| compound | symmetry | case | method | result |
|---|---|---|---|---|
| CaAl2O4 | P21/m | -2.4% uniaxial strain along [100] | r²SCAN | static permittivity 9.6 |
| Au1 Cu1 Rb2 Se2 | C2/m | +2% uniaxial deformation along [001] | HISS | calculated smallest direct gap 2.748 eV |